DFT results

| formula | symmetry | system | method | result |
|---|---|---|---|---|
| YCu2O4 | C2/c, No. 15 | T = 600 K | r2SCAN meta-GGA | a-axis lattice thermal conductivity of a single 100 nm grain 5.9 W/mK; b-axis lattice thermal conductivity of a single 100 nm grain 6.6 W/mK; lattice thermal conductivity κ_L of an individual 100 nm crystallite along the c axis 5.9 W/mK |
| BaAu | Pnma | - | PBEsol+SOC | plasma frequency 2.4 eV; RMS Fermi speed 0.35 ×10⁶ m/s; DOS at E_F summed over both spin channels 0.60 per eV per atom; electron–phonon coupling constant λ 0.30; transport e-ph coupling strength (λ_tr) 0.30; phonon energy at which the cumulative transport electron-phonon coupling reaches half its total 6.9 meV |
| Cu2In2Te3S | C2, No. 5 | p-type carriers | HSE06+SOC | maximum S²σ/τ at 300 K 5.5 ×10¹⁰ W/(m K² s); maximum S²σ/τ at 600 K 20 ×10¹⁰ W/(m K² s); maximum S²σ/τ at 900 K 39 ×10¹⁰ W/(m K² s) |
| ThNCl | P4/nmm, No. 129 | T = 600 K | r2SCAN meta-GGA | lattice component of thermal conductivity (κ_l) 3.9 W/mK; isotopically pure lattice thermal conductivity 4.0 W/mK; lattice contribution to the thermal conductivity with 100 nm grains 3.4 W/mK; thermal diffusivity α (lattice only) 1.9 mm²/s; constant-volume heat capacity 2.03 MJ/(m³ K); heat-capacity-weighted relative anharmonic linewidth (% of phonon frequency) 3.7 |